First-principles data

- amorphous InGaZnO4 (cooled at 270 K/ps), In atom (with a share of the trapped electrons; neighbours O at 2.05, 2.21, 2.23, 2.26 and 2.39 Å; nearest metal In at 2.83 Å; 3.67 Å from the defect) at interstitial H (charge -1; as a hydroxyl; nearest metals Ga at 2.5 Å, In at 2.7 Å, Zn at 3.0 Å, In at 3.4 Å and In at 3.5 Å): r²SCAN (remark: a learned potential made the glass; it may ionize in a larger cell; metals trap two of the electrons, and in HSE06 such forms are almost never as stable as charge +1) excess s-electron population in the atomic sphere over that of the same atom in the absence of the defect 0.08